First-principles data

According to DFT (r2SCAN), LiBaCa3C6N3 (No. 160) has a magnetic moment per atom of 0.00 Bohr magnetons per atom.

According to DFT (r2SCAN), URePN (P4/nmm) has a D_calc of 12.60 g cm⁻³, a decomposition energy (negative if stable) of 73 meV atom⁻¹, an E_coh of 6.34 eV/atom and an electronic density of states at the Fermi level N(EF) of 0.70 per eV per atom.